When the gas-phase dissociative ionization e⁻ + HfMeCl → HfCl⁺ + CH3 + 2 e⁻ is calculated with r²SCAN-D4//ωB97X-D3(BJ) (remark: not checked against measurements), the thermochemical threshold energy at 0 K is 9.92 eV.

When a single Co adatom at a B step (with a triangular microfacet) of Pt(111) is calculated with r²SCAN+rVV10 (remark: the slab's magnetism may be an artefact), the energy at the step's foot relative to the terrace is -0.746 eV.

We ran r²SCAN+rVV10 on the reaction Si-Si + HCl → Si-Cl + H-Si of one molecule with one Si-Si bond in amorphous hydrogenated silicon carbide (a-SiC:H) containing 42 at.% hydrogen (Si40C44H60 model) (at one 2.4 Å bond picked for a low transition state, with the attacked Si bonded to 3 C and 1 Si, and the leaving Si to 3 C and 1 Si at angles of 96°, 101° and 118° to the bond, in the product) (remark: the glass is a bond-switching model; other bonds change too) and found that its Bader charge of the attacked Si is 2.71 e, its Bader charge of the leaving Si is 2.70 e, its Bader charge of the molecule's Cl is -0.73 e and its Bader charge of the transferred H is -0.76 e.

When a free-standing (010) film of 6 cation layers cut from monoclinic (P21/c) HfO2 (with 1 HF taken up on each face per 26 Å² cell) is calculated with one-shot HSE06 on r²SCAN+rVV10 orbitals and geometries (remark: this method missed its lab check; sensitive to the arrangement of H; the k-mesh can miss a band edge), the ionisation energy (from the bulk band edge, mean of both faces) is 8.61 eV.

When gaseous SnMe3I (name: iodotrimethyltin) is calculated with binary-encounter-Bethe (BEB) theory on Hartree-Fock orbitals with an ωB97M-V threshold (remark: not checked against measurements), the total electron-impact ionization cross section at 10 eV is 0.558 Å², the total electron-impact ionization cross section at 12 eV is 1.90 Å², the total electron-impact ionization cross section at 15 eV is 4.30 Å², the total electron-impact ionization cross section at 20 eV is 8.77 Å², the total electron-impact ionization cross section at 30 eV is 14.3 Å² and the total electron-impact ionization cross section at 50 eV is 18.1 Å².

We ran DD-PBE0 on HSE06 geometries on Zn on Si's site in diamond cubic Si (space group Fd-3m) (charge 0, spin 1, about C3v symmetry, nucleus: Zn with 4 Si at 2.34 to 2.45 Å, part of the defect and with the most spin) (remark: the ground state is unsure; sensitive to the k-mesh; rough, as it's sensitive to the k-mesh) and found that its quadrupole coupling eQVzz/h of ⁶⁷Zn is -27.5 MHz.

When the initial uptake of dichlorobis(cyclopentadienyl)hafnium after the inhibitor acetylacetone (enol) (100 Pa; a layer with a one-molecule gap in each cell wherever it stays) on bare W(110) versus amorphous Si3N4 with 4.3 NH2 and 4.3 NH per nm² (precursor at 10 Pa) is calculated with transition-state theory on r²SCAN+rVV10 (no better than guessing on published processes) (remark: this method missed its lab check on sticking probabilities; first steps on ideal surfaces, not a film's selectivity; one patch of a glass that a learned potential made; the reference surface relaxed to a lower form; the slab has a lower form; this approach missed its lab check on selectivity; uptake on W(110) may be too high), the log10 of the uptake rate on W(110) over that on Si3N4 (150 °C) is 8.2 and the log10 of the uptake rate on W(110) over that on Si3N4 (250 °C) is 7.2.

We ran transition-state theory with Eckart tunneling on r²SCAN-D4//ωB97X-D3(BJ) on the gas-phase reaction Hf(CH3)2Cp2 + Si(OH)(CH3)(OSiH3)2 → Hf(OSi(CH3)(OSiH3)2)(CH3)Cp2 + CH4 (second reactant: a molecular model of a silanol beside a methyl; surface modeled: a low-k organosilicate) (remark: not checked against measurements; overstated, as the saddle lies below the reactants) and found that its log10 of the rate constant in cm³ molecule⁻¹ s⁻¹ (100 °C, high-pressure limit) is -18.5, its log10 of the rate constant in cm³ molecule⁻¹ s⁻¹ (200 °C, high-pressure limit) is -18.5, its log10 of the rate constant in cm³ molecule⁻¹ s⁻¹ (300 °C, high-pressure limit) is -18.5 and its log10 of the rate constant in cm³ molecule⁻¹ s⁻¹ (400 °C, high-pressure limit) is -18.4.

We ran transition-state theory on PBE0-D3(BJ) on the gas-phase reaction AlH2(SiMe3) → AlH + SiHMe3 (remark: not checked against measurements) and found that its log10 of the high-pressure rate constant in s⁻¹ (200 °C) is -4.6, its log10 of the high-pressure rate constant in s⁻¹ (300 °C) is -1.6 and its log10 of the high-pressure rate constant in s⁻¹ (400 °C) is 0.5.

When the reaction [C5H7O2]* + WF6 → F* + [C5H7O2]WF5 at a full inhibitor layer of acetylacetone (enol) (bound by Hacac + NH2* → C5H7O2* + NH3; 3.4 per nm²) on a-Si3N4 surface bearing 4.3 NH2 groups and 4.3 NH groups per nm² (1.16 nm² of surface per supercell) is calculated with r²SCAN+rVV10 (remark: not checked against measurements; its edge-sharing tetrahedra may be unusually reactive; one patch of a glass that a learned potential made; the slab has a lower form), the reaction energy (from the separated reactants to the adsorbed products) is -0.69 eV and the reaction energy (from the separated reactants to the separated products) is -0.30 eV.

We ran ωB97M-V//PBE0-D3(BJ) on the gas-phase reaction SbH2(tBu) → SbH + isobutane (remark: not checked against measurements; the products need a change of spin) and found that its activation enthalpy at 298 K (one step) is 180.2 kJ/mol, its Gibbs energy of activation at 298 K and 1 bar (one step) is 179 kJ/mol, its Gibbs energy of activation at 500 K and 1 bar (one step) is 178 kJ/mol and its Gibbs energy of activation at 700 K and 1 bar (one step) is 177 kJ/mol.

When Si3H8* dissociation to SiH3SiH2* and SiH3* on the silicon-terminated hexagonal MoSi2(10-11) surface is calculated with harmonic transition-state theory on r²SCAN+rVV10//rev-vdW-DF2 (remark: the same calculation in rev-vdW-DF2 missed its lab check on barriers; a lower path, on which other bonds change too, may exist; further bonds break past the saddle), the log10 of the forward rate constant in s⁻¹ (200 °C) is 0.5, the log10 of the forward rate constant in s⁻¹ (300 °C) is 2.4, the log10 of the forward rate constant in s⁻¹ (400 °C) is 3.7 and the log10 of the reaction probability per collision from the gas (300 °C) is -9.9.